Crystal & System & Method & Remark & Result \\
\hline
Si32P4O74 supercell representing PSG with Si/P = 8 & reaction Si-O + HCl → Si-Cl + H-O of one molecule with one Si-O bond, attack on the Si of an SiO4 unit at one 1.63 Å bond chosen for a low saddle point, leaving O shared by 2 Si with a bridging angle of 127° & transition-state theory on r²SCAN+rVV10 & not checked against measurements; the glass is a bond-switching model; may be several orders of magnitude too high; rough, as the saddle's unstable mode wasn't resolved; no tunnelling or back reaction & log10 rate coefficient (s⁻¹, molecule already at the bond, 25 °C) -4.2; log₁₀ k_eff (effective rate per bond in s⁻¹, equilibrium with 1 bar gas, 25 °C) -5.3 \\
corundum (Al2O3) & missing aluminum atom complexed with substitutional germanium on the aluminum site (V_Al–Ge_Al), charge +1, spin 3/2, about C3 symmetry, nucleus: O with 3 Al at 1.87 to 1.94 Å, with the most spin, mean of 3 alike & HSE06 & a state with opposed spins is lower; the ground state is unsure & ¹⁷O Fermi contact term -16.0 MHz; oxygen-17 anisotropic hyperfine constant b, defined by A∥ = a + 2b -40.8 MHz; C_Q(¹⁷O) -13.2 MHz; η_Q 0.22; local spin population from Voronoi analysis 0.790 electrons; local s-channel spin population (PAW-sphere projection) 0.012 electrons \\
amorphous 3:1:1 indium-gallium-zinc oxide & O atom (neighbours Zn at 1.91 Å (which has 4 O), Zn at 2.03 Å (5 O), In at 2.16 Å (6 O), Zn at 2.28 Å (5 O)), no defects, quench #1, broadening = 1 eV, energy calibrated to expt. ZnO peak & r²SCAN with a full core hole & such values missed their lab check; a learned potential made the glass & oxygen K-edge photoabsorption onset (defined by σ reaching 0.25 Mb) 531.77 eV; O K-edge XAS centroid (528–548 eV) 538.37 eV; location of the 1st of 5 maxima in the O K-edge absorption cross-section 534.3 eV; energy of the 2nd of 5 maxima in the oxygen K-edge X-ray absorption spectrum 537.7 eV; oxygen K-edge NEXAFS peak position (3rd peak out of 5) 540.6 eV; location of the 4th of 5 maxima in the O K-edge absorption cross-section 542.4 eV \\
SiF_ads + H_ads -> HF_ads + Si_ads on CoSi2(111) (Si-terminated) & - & r²SCAN+rVV10//rev-vdW-DF2 & the same calculation in rev-vdW-DF2 missed its lab check & reaction barrier referenced to the separately adsorbed reactants 2.69 eV \\
a regular Hf-O bond near the interface of orthorhombic Hf0.5Zr0.5O2(100) on amorphous SiO2 & 0.2 Å into the orthorhombic Hf0.5Zr0.5O2 from interface 1, total charge 0, reaction: among the atoms of Hf-O + H2O, a step that breaks Hf-O, O-Si and O-H and forms O-H & RPBE & one path at one site in one model; a more direct path may be much lower; not checked against measurements & barrier for the forward reaction 0.94 eV; activation energy for the reverse reaction, E_a,r 0.82 eV \\
Ga-site Si with added H close to the a-Al2O3/a-InGaZnO4 interface & d_int = 2.1 Å (in a-InGaZnO4, from interface #1) & r2SCAN & one site in one model; includes a wider rearrangement of the stack; not checked against measurements & E_B, positive when bound, relative to interstitial H 4.7 Å deep in amorphous InGaZnO4, E_F = E_VBM of amorphous InGaZnO4 0.24 eV; binding energy of H relative to interstitial H at 4.7 Å into the amorphous InGaZnO4, positive for bound, E_F at the a-InGaZnO4 midgap 0.24 eV; E_b(H) referenced to H interstitial 4.7 Å inside a-InGaZnO4, bound > 0, E_F = E_C of a-InGaZnO4 0.24 eV \\
gas-phase reaction Si(CH3)3(N(CH3)2) + Si(NH2)(OSiH3)3 → Si(CH3)3(NH2) + Si(OSiH3)3(N(CH3)2) & second reactant: a molecular model of an amino group on oxide; surface modeled: silicon oxynitride & ωB97X-D3(BJ) & - & R_Si–N (reacting bond in reactant 1) 1.74 Å; Si-N Mayer BO (reacting bond, reactant 1) 1.07; Hirshfeld stockholder charge of the first reactant's silicon atom 0.41 e; Si–N interatomic distance for the bond undergoing reaction in the second reactant 1.70 Å; MBO of the reacting Si–N bond in reactant 2 1.31; second reactant's Hirshfeld charge on the reaction-site silicon atom 0.58 e \\
amorphous InGaZnO4 generated with a cooling rate of 270 K/ps & O atom (bonded to 2 In and 1 Ga at 1.84 to 2.22 Å), non-defective cell, melt-quench realization 6 & HSE06 on r²SCAN geometries & such values missed their lab check; a learned potential made the glass & ¹⁷O quadrupole coupling C_Q (eQV_zz/h) 6.27 MHz \\